Computed values

Task: estimate the r2SCAN result for Zr3GeO (Cmcm).
Answer: mean atomic volume 17 Å3/atom

Q: What does r2SCAN give for the (110) surface of ZnSb2O4 (P42/mbc)?
A: The surface energy is 0.3 J m⁻².

Task: estimate the r²SCAN+rVV10 result for Rb31Ga(BF4)2Br24Cl6 (Cmm2).
Answer: energy of the self-trapped hole level above the valence band maximum 3.06 eV and self-trapping energy of the hole polaron 1.46 eV

Q: What does r²SCAN+rVV10 give for SrCuSbS3 (Pmn21)?
A: The bulk modulus is 38 GPa.

Task: estimate the r²SCAN+rVV10 result for the (110) surface of AuI (gold monoiodide) (Cmcm).
Answer: surface energy 0.2 J m⁻²

Task: estimate the HSE06 result for MgMnO3 ilmenite.
Answer: ΔEf -2.2 eV atom⁻¹

Q: What does r2SCAN give for CdSeS (Pmn21)?
A: The ΔEf is -0.4 eV atom⁻¹.

Q: What does r²SCAN+rVV10 give for Si2O3Se (Cm)?
A: The density is 2.82 g/cm³, the formation energy with respect to competing phases is 123 meV per atom and the E_coh is 5.77 eV atom⁻¹.

Task: estimate the PBEsol result for RhZnAl (I4mm).
Answer: mean atomic volume 14 Å3/atom

Task: estimate the r2SCAN result for ScMg2Rh3 (P-3m1).
Answer: G-modulus 65 GPa and modulus of elasticity in tension 169 GPa

In experiments on Ca3Al2Si3O12 (Ia-3d), the bulk modulus is 167 GPa (grossular, 300 K).
Q: What does r2SCAN give for Ca3Al2Si3O12 (Ia-3d)?
A: The bulk modulus is 171 GPa.

Q: What does r2SCAN give for the MgB2C2 (100) surface (Pbcn) (remark: may be polar)?
A: The surface energy is 1.7 J m⁻².

Task: estimate the r2SCAN result for the Be3TaN3 (10-12) surface (P63/mmc).
Answer: surface energy 2.3 J m⁻²

Task: estimate the r2SCAN result for ThNbC2 (R-3m).
Answer: area-weighted mean surface energy from the Wulff construction 1.11 J m⁻², dominant facet family's share of the equilibrium crystal shape (ECS) area 94 %, flatness of the Wulff polyhedron 1, degree of elongation of the equilibrium particle shape 1.07, sphericity of the equilibrium crystal shape 0.83 and E_f of a 5 nm nanoparticle -0.277 eV atom⁻¹

Q: What does r2SCAN give for the CaAu2Ge2 (102) surface (I4/mmm)?
A: The surface energy is 0.7 J m⁻².

Task: estimate the r²SCAN+rVV10 result for Rh3Bi14 (Fddd).
Answer: ΔEf -0.1 eV atom⁻¹

Task: estimate the r²SCAN+rVV10 result for the (10-13) surface of Cs2Au (P63/mmc).
Answer: surface energy 0.1 J m⁻²

Task: estimate the r²SCAN+U result for Bi7CuNi3AsO24 (Cmme).
Answer: G-modulus 70 GPa and modulus of elasticity in tension 183 GPa

Q: What does r²SCAN+rVV10 give for NaWS4 (P1)?
A: The mean atomic volume is 21 Å3/atom.

Q: What does r²SCAN+D4 give for Ga9Sb7Se9 (P3m1)?
A: The ΔEf is -0.4 eV atom⁻¹.

Task: estimate the r2SCAN result for Ni5Fe4Te4 (I4/m).
Answer: ΔEf 0.1 eV atom⁻¹

Task: estimate the r²SCAN+rVV10 result for Ti2Te3S (P-3m1).
Answer: G-modulus 19 GPa and modulus of elasticity in tension 48 GPa

Task: estimate the r2SCAN result for Rb2Nb5O8 (P4/mmm).
Answer: net magnetization 0.0 μB/atom

Task: estimate the r²SCAN+rVV10 result for Cs2Ba2SrO4 (P3m1).
Answer: density 5.50 g/cm³, formation energy with respect to competing phases 26 meV per atom and E_coh 4.46 eV atom⁻¹

Q: What does r2SCAN give for Al3GeSeS (P3m1)?
A: The calculated energy gap is 0.0 eV.

Q: What does r²SCAN+rVV10 give for Ag15GaRhSn7Se8S16 (P1)?
A: The highest magnetic moment on any atom is 1.48 μ_B, the magnetisation μ0M is 0.00 T and the magnetic energy difference ΔE = E_other − EFM (lowest-energy other order) is -6 meV per magnetic atom.

Task: estimate the r2SCAN result for ScMoGa6 (Cmmm).
Answer: density 7.35 g/cm³, formation energy with respect to competing phases 64 meV per atom, E_coh 3.62 eV atom⁻¹ and N(EF) 0.31 per eV per atom

Task: estimate the HSEsol result for Cd8Zn23InNTe31 (P1).
Answer: net magnetization 0.0 μB/atom

Task: estimate the r2SCAN result for interstitial C in Fe2VAl (Fm-3m).
Answer: effective volume of one added carbon atom 9.3 Å^3 and total magnetic moment of the cell with one extra C atom relative to the pristine cell 0.11 μ_B

Q: What does r2SCAN give for Ba4Al6O12Te (I-43m)?
A: The bulk modulus is 90 GPa.

Q: What does r2SCAN give for ZrAl (P4/mmm)?
A: The net magnetization is 0.0 μB/atom.

Task: estimate the r2SCAN result for ScVRu2 (P4/mmm).
Answer: net magnetization 0.0 μB/atom